r2SCAN meta-GGA run on AlN, pair made of O substituting for N and Y substituting for Al, charge -1, C1 but nearly Cs symmetry, atom: the defect's O, with 3 Al and 1 Y as neighbours finished: Einstein frequency along the stiffest axis (all other atoms fixed) = 752 1/cm, second-highest vibrational wavenumber from the single-atom partial Hessian (all other atoms frozen) = 553 1/cm, lowest vibrational wavenumber from the single-atom partial Hessian (all other atoms frozen) = 474 1/cm
HSE06 at r²SCAN's lattice run on monoclinic HfO2 (P2_1/c), S substituting for O, charge +2, at a 3-fold site of O, C1 symmetry, atom: the defect's S, with 1 O and 3 Hf as neighbours finished: Einstein frequency along the stiffest axis (all other atoms fixed) = 486 1/cm
r2SCAN meta-GGA run on 4H-SiC (P63mc), Sc on Si's site next to interstitial F, 4H polytype, charge +1, Cs symmetry, atom: the defect's F, with 1 C and 1 Sc as neighbours finished: Einstein frequency along the stiffest axis (all other atoms fixed) = 778 1/cm, second-highest vibrational wavenumber from the single-atom partial Hessian (all other atoms frozen) = 247 1/cm, lowest vibrational wavenumber from the single-atom partial Hessian (all other atoms frozen) = 161 1/cm